DFT results

Q: What does r2SCAN meta-GGA give for the (101̄0) surface plane of La₂Sc [R32, no. 155] (t_film = 3.6 Å)?
A: The WF is 2.72 eV.

Q: What does HSE06 hybrid DFT give for Al2InB3P3Sb3 [P31m]?
A: The calculated band gap is 1.23 eV.

Q: What does r2SCAN-L give for the V_{Pd} (q = 0) defect (12-fold site) in Pd₆Sn₂Te [P6̄2m, no. 189] (27-atom supercell)?
A: The density of states within about 0.4 eV of the Fermi energy is 0.388 states/eV per atom.

Task: estimate the r2SCAN meta-GGA result for the Cu_{Fe} defect in Sr₃CaFe₄O₁₂ [P4/mmm, no. 123] (1 in every 8 substituted) (remark: doubtful).
Answer: ΔE_sub 2.95 eV

Task: estimate the HSE06 hybrid DFT result for Cu substituting for Zn in K2ZnBr4 [P21/m] (12.5% Cu).
Answer: lattice parameter a 7.463 angstrom, b-axis length 7.561 angstrom, lattice parameter c 9.164 angstrom, average bond length at the dopant site (4 nearest neighbors) 2.401 angstrom and atomic volume change ΔΩ/Ω_0 -0.364 %

Task: estimate the HSEsol result for the (110) surface of LiMoOsAl [F-43m] (8.5 Å film).
Answer: WF 4.09 eV

Task: estimate the optB88-vdW result for Hf₅CN₄ [C2/m, no. 12].
Answer: density of states within about 0.2 eV of the Fermi energy 0.275 states/eV per atom

Task: estimate the r2SCAN meta-GGA result for the (101̄1) surface plane of Hf₅N₄ [R3̄m, no. 166] (t_film = 5.5 Å).
Answer: average nearest-neighbor distance ⟨d_NN⟩ 2.113 angstrom, slab thickness d between the centres of the outermost atoms 5.139 angstrom and minimum atomic pair distance r_min 2.017 angstrom

Task: estimate the HSE06 hybrid DFT result for Ti₂Co₃Ni₄Al₅ [P4mm, no. 99].
Answer: density of states within about 0.4 eV of the Fermi energy 0.394 states/eV per atom

Task: estimate the MVS result for the Cuᵢ (q = 0) defect in MgNi₂AsO₆ [R3, no. 146] (40-atom supercell) (remark: doubtful).
Answer: density of states within about 0.4 eV of the Fermi energy 0.216 states/eV per atom, near-E_F spin polarization 90.39 %, total spin moment per cell 13 μB and largest atomic spin magnetic moment 1.572 μB

Q: What does r2SCAN meta-GGA give for the As_{N} defect (site 4 of 4) in Nb₄W₃C₃N₄ [P3m1, no. 156] (doped with 8.33% arsenic)?
A: The density of states within about 0.4 eV of the Fermi energy is 0.192 states/eV per atom.

Q: What does N12 give for La₄BiTe₇ [P4̄m2, no. 115] (remark: doubtful)?
A: The density of states within about 0.4 eV of the Fermi energy is 0.284 states/eV per atom.